hexagonal Zr₄PbC₂Se (space group No. 187) by DFT (LDA) => density of electronic states g(E) within roughly 0.2 eV on either side of the Fermi level 0.362 states/eV per atom